Simulation summary

r2SCAN meta-GGA gives In6WO12 [R-3] (uniaxial strain ε = -3.6% along [0001]) a total energy per atom referenced to zero strain of 11.34 meV/atom and a σ_uniaxial (tensile > 0) of -8.334 GPa.
r2SCAN meta-GGA predicts that InGa6P7 [Imm2] ((001) in-plane biaxial strain of +2.4%) has a total energy per atom referenced to zero strain of 10.07 meV/atom and an average of the two in-plane principal stresses (tension taken as positive) of 3.114 GPa.
r2SCAN meta-GGA gives Sc2InN3 [Immm] (+3% [100] uniaxial strain, lateral dimensions fixed) a total energy per atom referenced to zero strain of 12.38 meV/atom and a σ_uniaxial (tensile > 0) of 11.22 GPa.
DFT (PBEsol) predicts that Nowotny–Juza LiZnN (uniaxial strain ε = +1% along [111]) has a total energy per atom referenced to zero strain of 0.493 meV/atom and a σ_uniaxial (tensile > 0) of 1.837 GPa.
DFT (PBEsol) predicts that B4P3Sb [P3m1] (uniaxial strain ε = -0.5% along [1-100]) has a total energy per atom referenced to zero strain of 0.159 meV/atom and a σ_uniaxial (tensile > 0) of -1.157 GPa.
DFT-LDA predicts that SiO2 [C2] (uniaxial strain ε = +0.75% along [100]) has a total energy per atom referenced to zero strain of 0.141 meV/atom and a σ_uniaxial (tensile > 0) of 0.360 GPa.
mBEEF predicts that RbMgAgTe2 [I-4m2] (uniaxial strain ε = +1% along [001]) has a total energy per atom referenced to zero strain of 0.275 meV/atom and a σ_uniaxial (tensile > 0) of 0.298 GPa.
PET-OMat-S+D3(BJ) (machine-learned potential) gives In3Ga2P3Sb2 [R3m] (uniaxial strain ε = +2% along [1-100]) a total energy per atom referenced to zero strain of 1.883 meV/atom and a σ_uniaxial (tensile > 0) of 1.132 GPa.
MACE-MPA-0 (machine-learned potential) gives Ba2ZrTiO6 [Fm-3m] (uniaxial strain ε = -0.75% along [111]) a total energy per atom referenced to zero strain of 0.578 meV/atom and a σ_uniaxial (tensile > 0) of -1.737 GPa.
MACE-MPA-0 (machine-learned potential) predicts that CaZrIr2 [P4/mmm] (-4.5% biaxial strain in (001), no Poisson relaxation) has a total energy per atom referenced to zero strain of 77.38 meV/atom and an average of the two in-plane principal stresses (tension taken as positive) of -15.59 GPa.
TM gives full-Heusler Ba2AuSb (+4.5% biaxial strain in (001), no Poisson relaxation) a total energy per atom referenced to zero strain of 34.29 meV/atom and an average of the two in-plane principal stresses (tension taken as positive) of 3.357 GPa.
MACE-MPA-0 (machine-learned potential) predicts that PdPtNi2GeSi [P4mm] (-2.4% [110] uniaxial strain, lateral dimensions fixed) has a total energy per atom referenced to zero strain of 6.687 meV/atom and a σ_uniaxial (tensile > 0) of -7.008 GPa.
HSE06 hybrid DFT gives famatinite Cu3SbS4 [I-42m] ((100) in-plane biaxial strain of +0.8%) a total energy per atom referenced to zero strain of 0.641 meV/atom and an average of the two in-plane principal stresses (tension taken as positive) of 0.646 GPa.
r2SCAN meta-GGA predicts that SiGeO4 [P1] (+0.5% biaxial strain in the (100) plane) has a total energy per atom referenced to zero strain of 0.175 meV/atom and an average of the two in-plane principal stresses (tension taken as positive) of 0.424 GPa.
PET-MAD-S 1.6 (machine-learned potential) gives NaFeS3 [R-3] (+2% biaxial strain in (0001), no Poisson relaxation) (remark: doubtful: it relaxed to a cell whose proportions differ from the given one's by over 8%) a total energy per atom referenced to zero strain of 6.009 meV/atom and an average of the two in-plane principal stresses (tension taken as positive) of 2.523 GPa.
PET-OMat-S+D3(BJ) (machine-learned potential) predicts that ZnPbP2 [I-42d] (+3% biaxial strain in (001), no Poisson relaxation) has a total energy per atom referenced to zero strain of 17.24 meV/atom and an average of the two in-plane principal stresses (tension taken as positive) of 3.630 GPa.